Simulation summary

Within PBE, Al2Hg3CdPd2 (space group Pm) (remark: doubtful: it includes the strain energy of another functional's geometry) is found to have an enthalpy of mixing ΔH_mix from the Pm end members PdCd2Al and PdHg2Al of -10.89 meV/atom.